DFT results

CoNiCu6 (space group No. 160) by EAM (force field) => Voigt–Reuss–Hill shear modulus 55.91 GPa, VRH Young's modulus 147.9 GPa, elastic tensor component C11 241.4 GPa, elastic tensor component C12 102.9 GPa, elastic tensor component C13 80.36 GPa, elastic tensor component C33 244.4 GPa
WMo2ReSe8 (space group Pm), sheet, 1 layer by HSE06+D3(BJ) => calculated band gap E_g 0.00 eV